DFT results

Formula & Symmetry & Functional & Result \\
\hline
ordered Rb₀.₅Li₀.₅FeCl₄ & C2/m & r²SCAN+U+rVV10 & average QTAIM atomic volume of Rb 29.0 Å³; average QTAIM atomic volume of Li 3.7 Å³; average QTAIM atomic volume of Fe 11.2 Å³; average QTAIM atomic volume of Cl 32.5 Å³ \\
AgNiLa₂ & P4/mmm & r²SCAN & average QTAIM atomic volume of La 23.6 Å³; average QTAIM atomic volume of Ni 22.9 Å³; average QTAIM atomic volume of Ag 28.9 Å³ \\
Sr2Ni4GeAs3 & P-4m2 & r²SCAN & average QTAIM atomic volume of Sr 16.9 Å³; average QTAIM atomic volume of Ni 14.1 Å³; average QTAIM atomic volume of Ge 17.9 Å³; average QTAIM atomic volume of As 21.0 Å³ \\
Pb₄(CO₃)Cl₆·H₂O & P2₁/m & r²SCAN+rVV10 & average QTAIM atomic volume of Pb 21.8 Å³; average QTAIM atomic volume of H 1.9 Å³; average QTAIM atomic volume of C 3.3 Å³; average QTAIM atomic volume of O 14.3 Å³; average QTAIM atomic volume of Cl 27.2 Å³ \\